crystal, system, functional, remark, result
a free-standing (100) film of 6 cation layers cut from body-centred tetragonal (P42/mnm) ZnO, "indexed on a 5.5 × 5.5 × 3.3 Å cell, 2×1 cell, with 2 H2O taken up on each face per 36 Å² cell", r2SCAN on r2SCAN+rVV10 geometries, not checked against measurements; sensitive to the arrangement of H, magnitude of the difference between its faces' vacuum levels 0.00 eV
unsupported 5-cation-layer (010) slab cleaved from ferroelectric o-ZrO₂ (Pca21), "polar axis c, bare", LDA on r2SCAN+rVV10 geometries, not checked against measurements; it may have no barrier to the lower form; only metastable, magnitude of the difference between its faces' vacuum levels 0.13 eV
a free-standing (001) film of 6 cation layers cut from α-PbO2-type (Pbcn) TiO2, "indexed on a 4.5 × 5.5 × 4.9 Å cell, 2×1 cell, with 2 HF taken up on each face per 50 Å² cell", r2SCAN on r2SCAN+rVV10 geometries, not checked against measurements; sensitive to the arrangement of H, magnitude of the difference between its faces' vacuum levels 0.00 eV
(110) slab in vacuum with 4 cation layers cleaved from bulk α-PbO₂-type GeO₂ (space group Pbcn), "indexed on a 4.3 × 5.3 × 4.8 Å cell, with 3 H2O taken up on each face per 33 Å² cell", PBEsol on r2SCAN+rVV10 geometries, not checked against measurements; some molecules are loosely bound and turn easily; sensitive to the arrangement of H, magnitude of the difference between its faces' vacuum levels 0.01 eV
"freestanding Hf₀.₅Zr₀.₅O₂ membrane with (110) faces and 7 cation layers, derived from the tetragonal P42/nmc polymorph", "indexed on a 3.6 × 3.6 × 5.2 Å cell, Hf and Zr in alternate planes, bare", r2SCAN+rVV10, "not checked against measurements; the film left that phase as it relaxed, and what it became depends on the search", magnitude of the difference between its faces' vacuum levels 0.06 eV
free-standing (010) slab of nonpolar orthorhombic (Pbcn) HfO₂ with 6 cation layers, "indexed on a 4.9 × 5.7 × 5.2 Å cell, with 2 H2O taken up on each face per 25 Å² cell", r2SCAN+rVV10, not checked against measurements; it may have no barrier to the lower form; sensitive to the arrangement of H; only metastable, "magnitude of the difference between its faces' vacuum levels 0.03 eV; change in ionisation energy from the bare film (from the bulk band edge, mean of both faces) -1.09 eV"
freestanding MgO thin film with (100) surfaces and 8 cation layers derived from the Fm-3m rocksalt structure, "2×2 cell, with 4 HF taken up on each face per 35 Å² cell", r2SCAN+rVV10, not checked against measurements; sensitive to the arrangement of H, "magnitude of the difference between its faces' vacuum levels 0.00 eV; change in ionisation energy from the bare film (from the bulk band edge, mean of both faces) 0.02 eV"
"freestanding Ga₂O₃ membrane with (010) faces and 10 cation layers, taken from the β polymorph (C2/m)", "indexed on a 12.2 × 3.0 × 5.8 Å cell, with 3 NH3 taken up on each face per 69 Å² cell", r2SCAN+rVV10, not checked against measurements; sensitive to the arrangement of H, magnitude of the difference between its faces' vacuum levels 0.00 eV
unsupported (010) nanosheet of 10 cation layers taken from the θ polymorph of Al₂O₃ (C2/m), "indexed on a 11.8 × 2.9 × 5.6 Å cell, with 6 H2O taken up on each face per 64 Å² cell", r2SCAN+rVV10, not checked against measurements; sensitive to the arrangement of H, "magnitude of the difference between its faces' vacuum levels 0.00 eV; change in ionisation energy from the bare film (from the bulk band edge, mean of both faces) -2.72 eV"
a free-standing (100) film of 6 cation layers cut from body-centred tetragonal (P42/mnm) AlN, "indexed on a 5.3 × 5.3 × 3.1 Å cell, 2×1 cell, with 2 H2O taken up on each face per 33 Å² cell", PBEsol on r2SCAN+rVV10 geometries, not checked against measurements; sensitive to the arrangement of H, magnitude of the difference between its faces' vacuum levels 0.00 eV
"isolated (0001)-oriented La₂O₃ film with 4 cation layers, taken from the hexagonal P-3m1 structure", "indexed on a 3.9 × 3.9 × 6.1 Å cell, 2×2 cell, with 5 HF taken up on each face per 53 Å² cell", r2SCAN+rVV10, "not checked against measurements; the film left that phase as it relaxed, and what it became depends on the search; the phase may yet survive in DFT; sensitive to the arrangement of H", magnitude of the difference between its faces' vacuum levels 0.01 eV